| compound | case | theory | remark | result |
|---|---|---|---|---|
| Si(OH)2F–OSiH3 + H2O (aqueous Si–O cleavage, SiO2 cluster model) | +3 explicit H2O, pure H2O, associative | ωB97M-V/SMD//B3LYP-D4 | this method missed its lab check | Gibbs energy of the fourth transition state relative to the separated reactants (Si-O breaks, 25 °C) 51.7 kJ/mol; Gibbs energy of the product complex relative to the separated reactants (25 °C) 21.7 kJ/mol |
| the aqueous cleavage of the Si-O bond of Si(OH)3-OSi(OH)3 (a cluster model of SiO2) by HF with H3O⁺ | 3 further explicit waters, etchant at 1 mol/L, its parts already together, associative path | ωB97M-V/SMD//B3LYP-D4 | this method missed its lab check; in ωB97M-V/SMD it lies below a neighboring minimum, so is no barrier from that side | Gibbs energy of the fourth transition state relative to the separated reactants (Si-O breaks, 25 °C) 31.5 kJ/mol |
| the aqueous cleavage of the Si-O bond of Si(OH)3-OSiH3 (a cluster model of SiO2) by water (helped by acetic acid) | 3 further explicit waters, etchant at 1 mol/L, associative path | ωB97M-V/SMD//B3LYP-D4 | this method missed its lab check | Gibbs energy of the fourth transition state relative to the separated reactants (Si-O breaks, 25 °C) 73.7 kJ/mol; Gibbs energy of the product complex relative to the separated reactants (25 °C) 26.4 kJ/mol |
| aqueous etching reaction in which HF acts with H3PO4 to split the Si–N bond of SiF3-NHSiH3 (a model cluster for Si3N4) | 3 extra explicit H2O, [preassociated etchant] = 1 M, associative mechanism | ωB97M-V/SMD//B3LYP-D4 | this method missed its lab check; no saddle was found, so a constrained structure stands in for it | Gibbs energy of the fourth transition state relative to the separated reactants (Si-N breaks, 25 °C) -9.5 kJ/mol |
| the aqueous cleavage of the Si-O bond of SiF3-OAs(OH)2 (a cluster model of arsenic-doped oxide) by OH⁻ | 3 further explicit waters, etchant at 1 mol/L, associative path | ωB97M-V/C-PCM//B3LYP-D4 | this method missed its lab check; in ωB97M-V/SMD it lies below a neighboring minimum, so is no barrier from that side | Gibbs energy of the fourth transition state relative to the separated reactants (H transfer, 25 °C) -32.1 kJ/mol; Gibbs energy of the fifth transition state relative to the separated reactants (Si-O breaks and H transfer, 25 °C) -33.2 kJ/mol |
| the aqueous cleavage of the Si-N bond of Si(NH2)3-NHSi(CH3)3 (a cluster model of SiCN) by water (helped by H3PO4) | 3 further explicit waters, etchant at 1 mol/L, associative path | r²SCAN-D4/SMD//B3LYP-D4 | this method missed its lab check | Gibbs energy of the fourth transition state relative to the separated reactants (Si-O forms, 25 °C) -33.5 kJ/mol; Gibbs energy of the fourth intermediate relative to the separated reactants (adduct, 25 °C) -67.4 kJ/mol; Gibbs energy of the fifth intermediate relative to the separated reactants (adduct, 25 °C) -83.4 kJ/mol; Gibbs energy of the sixth transition state relative to the separated reactants (H transfer, 25 °C) -82.5 kJ/mol; Gibbs energy of the sixth intermediate relative to the separated reactants (adduct, 25 °C) -104.2 kJ/mol; Gibbs energy of the seventh transition state relative to the separated reactants (Si-N breaks, 25 °C) -56.0 kJ/mol |
| Si–O bond cleavage in SiF3-OSi(OSiH3)3 (a cluster model of SiO2) by F⁻ in aqueous solution | 3 additional explicit H₂O, etchant at 1 mol L⁻¹, associative reaction path | r²SCAN-D4/SMD//B3LYP-D4 | this method missed its lab check | Gibbs energy of the fourth transition state relative to the separated reactants (Si-O breaks, 25 °C) -11.0 kJ/mol; Gibbs energy of the product complex relative to the separated reactants (25 °C) -36.4 kJ/mol |
| Si–O bond cleavage in SiF3-OB(OH)2 (a borosilicate glass cluster model) by HF2⁻ in aqueous solution | 3 additional explicit H₂O, etchant at 1 mol L⁻¹, associative reaction path | PBE0-D3(BJ)/SMD//B3LYP-D4 | this method missed its lab check | Gibbs energy of the fourth transition state relative to the separated reactants (Si-O breaks and H transfer, 25 °C) -7.4 kJ/mol; Gibbs energy of the product complex relative to the separated reactants (25 °C) -52.6 kJ/mol |
| Si–O bond cleavage in SiF3-OSiF3 (a cluster model of SiO2) by HF2⁻ in aqueous solution | 3 additional explicit H₂O, etchant at 1 mol L⁻¹, associative reaction path | ωB97M-V/SMD//B3LYP-D4 | this method missed its lab check | Gibbs energy of the fourth transition state relative to the separated reactants (Si-F forms and H transfer, 25 °C) -33.5 kJ/mol; Gibbs energy of the fourth intermediate relative to the separated reactants (adduct, 25 °C) -61.1 kJ/mol; Gibbs energy of the fifth transition state relative to the separated reactants (Si-O breaks and H transfer, 25 °C) -47.8 kJ/mol; Gibbs energy of the product complex relative to the separated reactants (25 °C) -74.8 kJ/mol |
| aqueous cleavage of the Si-O bond of SiF3-OSO2OH (a cluster model of SiO2 in sulfuric acid) by acid hydrolysis with H3O⁺ | 3 additional explicit H₂O, etchant at 1 mol L⁻¹, associative reaction path | PBE0-D3(BJ)/SMD//B3LYP-D4 | this method missed its lab check; probably too high, as the hydronium must stay beside the bond | Gibbs energy of the fourth transition state relative to the separated reactants (Si-O breaks, 25 °C) 11.6 kJ/mol; Gibbs energy of the product complex relative to the separated reactants (25 °C) -11.0 kJ/mol |
| Si–Sn bond cleavage in SiF3-SnH3 (a cluster model of SiGeSn) by HF2⁻ in aqueous solution | 3 additional explicit H₂O, etchant at 1 mol L⁻¹, associative reaction path | r²SCAN-D4/SMD//B3LYP-D4 | this method missed its lab check | Gibbs energy of the fourth transition state relative to the separated reactants (H transfer, 25 °C) -42.8 kJ/mol; Gibbs energy of the product complex relative to the separated reactants (25 °C) -135.9 kJ/mol |
| aqueous reaction of NH3 with Si(NH2)2F–NHSiH3 (a molecular model of silicon nitride) to cleave the Si–N linkage | 3 additional explicit H₂O, etchant at 1 mol L⁻¹, associative reaction path | DLPNO-CCSD(T)/CBS//B3LYP-D4 plus ωB97M-V/SMD solvation | this method missed its lab check; in ωB97M-V/SMD it lies below a neighboring minimum, so is no barrier from that side | Gibbs energy of the fourth transition state relative to the separated reactants (H transfer, 25 °C) 74.7 kJ/mol |
| F⁻-induced Si–N bond scission in Si(NH2)F2-N(SiH3)2 (a cluster representing silicon nitride) in water | 3 additional explicit H₂O, etchant at 1 mol L⁻¹, associative reaction path | LC-ωPBE-D3(BJ)/SMD//B3LYP-D4 | this method missed its lab check | Gibbs energy of the fourth transition state relative to the separated reactants (Si-N breaks and H transfer, 25 °C) 34.3 kJ/mol; Gibbs energy of the product complex relative to the separated reactants (25 °C) -21.3 kJ/mol |
| Ge–Sn bond cleavage in GeF3-SnH3 (a cluster model of GeSn) by OH⁻ in aqueous solution | 3 additional explicit H₂O, etchant at 1 mol L⁻¹, associative reaction path | LC-ωPBE-D3(BJ)/SMD//B3LYP-D4 | this method missed its lab check | Gibbs energy of the fourth transition state relative to the separated reactants (H transfer, 25 °C) 54.4 kJ/mol; Gibbs energy of the product complex relative to the separated reactants (25 °C) -53.2 kJ/mol |
| the aqueous cleavage of the Si-Ge bond of SiH2F-GeH3 (a cluster model of SiGe) by HF2⁻ | 3 further explicit waters, etchant at 1 mol/L, associative path | LC-ωPBE-D3(BJ)/SMD//B3LYP-D4 | this method missed its lab check; in ωB97M-V/SMD it lies below a neighboring minimum, so is no barrier from that side | Gibbs energy of the fourth transition state relative to the separated reactants (2 H transfers, 25 °C) 42.5 kJ/mol |
| the aqueous cleavage of the Si-N bond of Si(NH2)2F-NHSiH3 (a cluster model of silicon nitride) by HF | 3 further explicit waters, etchant at 1 mol/L, associative path | DLPNO-CCSD(T)/CBS//B3LYP-D4 plus ωB97M-V/SMD solvation | this method missed its lab check; in ωB97M-V/SMD it lies below a neighboring minimum, so is no barrier from that side | Gibbs energy of the fourth transition state relative to the separated reactants (H transfer, 25 °C) -36.4 kJ/mol |
| aqueous reaction of H3PO4 with Si(NHSiH3)(NH2)2–NH2 (a molecular model of silicon nitride) to cleave the Si–N linkage | 3 additional explicit H₂O, etchant at 1 mol L⁻¹, associative reaction path | LC-ωPBE-D3(BJ)/SMD//B3LYP-D4 | this method missed its lab check | Gibbs energy of the fourth transition state relative to the separated reactants (Si-O forms, 25 °C) -35.2 kJ/mol; Gibbs energy of the fourth intermediate relative to the separated reactants (adduct, 25 °C) -115.2 kJ/mol; Gibbs energy of the fifth transition state relative to the separated reactants (Si-N breaks, 25 °C) -72.4 kJ/mol; Gibbs energy of the product complex relative to the separated reactants (25 °C) -124.5 kJ/mol |
| F⁻-induced Si–H bond scission in the SiGe model cluster Si(GeH3)F2–H in water | 3 additional explicit H₂O, etchant at 1 mol L⁻¹, associative reaction path | r²SCAN-D4/SMD//B3LYP-D4 | this method missed its lab check | Gibbs energy of the fourth transition state relative to the separated reactants (Si-H breaks and 3 H transfers, 25 °C) 42.7 kJ/mol; Gibbs energy of the product complex relative to the separated reactants (25 °C) -108.8 kJ/mol |
| Si–O bond-breaking reaction in the etching of SiO2 by aqueous OH⁻ with N(CH3)4⁺, modeled by the SiF3-OSi(OH)3 cluster | 3 extra explicit H2O, [preassociated etchant] = 1 M, associative mechanism | r²SCAN-D4/SMD//B3LYP-D4 | this method missed its lab check; the vibrations don't confirm a saddle | Gibbs energy of the fourth transition state relative to the separated reactants (Si-O breaks, 25 °C) -38.0 kJ/mol |
| F⁻-induced Si–N bond scission in Si(NH2)2F-NHSiH3 (a cluster representing silicon nitride) in water | 4 additional explicit H₂O, etchant at 1 mol L⁻¹, associative reaction path | ωB97M-V/C-PCM//B3LYP-D4 | this method missed its lab check; in ωB97M-V/SMD it lies below a neighboring minimum, so is no barrier from that side | Gibbs energy of the fourth transition state relative to the separated reactants (H transfer, 25 °C) 43.5 kJ/mol |
| hydrolytic scission, facilitated by aqueous H3PO4, of the silicon–nitrogen bond in SiH(NH2)2-NHSiH3 (a cluster representing hydrogen-rich nitride or polysilazane) | 3 additional explicit H₂O, etchant at 1 mol L⁻¹, associative reaction path | LC-ωPBE-D3(BJ)/SMD//B3LYP-D4 | this method missed its lab check; in ωB97M-V/SMD it lies below a neighboring minimum, so is no barrier from that side | Gibbs energy of the fourth transition state relative to the separated reactants (H transfer, 25 °C) -55.7 kJ/mol; Gibbs energy of the sixth transition state relative to the separated reactants (H transfer, 25 °C) -36.7 kJ/mol; Gibbs energy of the seventh transition state relative to the separated reactants (H transfer, 25 °C) -29.1 kJ/mol |
| the aqueous cleavage of the In-As bond of In(OH)2(H2O)-AsH2 (a cluster model of InAs) by acetic acid | 3 further explicit waters, etchant at 1 mol/L, a path on which the metal first binds the new group | ωB97M-V/SMD//B3LYP-D4 | this method missed its lab check; the vibrations don't confirm a saddle; includes the metal's uptake of water; the metal may hold too few waters | Gibbs energy of the fourth transition state relative to the separated reactants (In-As breaks, 25 °C) 15.6 kJ/mol |
| acidic Si–O hydrolysis (cluster: Si(OH)2F-OSiH3, model for: SiO2, etchant: aq. H3O⁺) | 4 additional explicit H₂O, etchant at 1 mol L⁻¹, associative reaction path | ωB97M-V/C-PCM//B3LYP-D4 | this method missed its lab check; probably too high, as the hydronium must stay beside the bond | Gibbs energy of the fourth transition state relative to the separated reactants (Si-O breaks, 25 °C) 71.3 kJ/mol; Gibbs energy of the product complex relative to the separated reactants (25 °C) 52.4 kJ/mol |
| Si–O bond cleavage in Si(OH)F2-OSiH3 (a cluster model of SiO2) by HF2⁻ in aqueous solution | 6 additional explicit H₂O, etchant at 1 mol L⁻¹, associative reaction path | ωB97M-V/SMD//B3LYP-D4 | this method missed its lab check | Gibbs energy of the fourth transition state relative to the separated reactants (Si-O breaks, 25 °C) 4.6 kJ/mol; Gibbs energy of the product complex relative to the separated reactants (25 °C) -15.5 kJ/mol |